Computed values

At the a search for hops corrected in HSE06 (with a learned potential, which alone relaxed some or all structures) level, cubic CrF₆Pr [#225] (ion: F, by: vacancy, directions: 1) shows a F vacancy migration barrier along the lowest-energy path (HSE06) of 0.806 eV.

At the HSE06 (on a learned potential's structures, which DFT didn't relax again where its forces were small, with any size correction from that potential's own relaxations, and in HSE06's lattice) level, tetragonal CrF₄Sr [#140] (remark: here with no correction for the supercell's size) shows a F vacancy migration barrier along the lowest-energy path (HSE06) of 0.209 eV.